r²SCAN run on Co solute at the Σ13 (320)/[001] symmetrical tilt grain boundary of fcc Cu, Cu-site substitution, d = 3.4 Å from the GB plane, GB area per solute 0.69 nm² (remark: this method missed its lab check) finished: energy of the segregated solute minus that of the solute on a substitutional site in bulk Cu = 0.02 eV